{"formula": "AlTi3N", "sg": "No. 221", "case": "at 3 GPa", "xc": "DFT-PBEsol", "theoretical band gap [eV]": 0.00}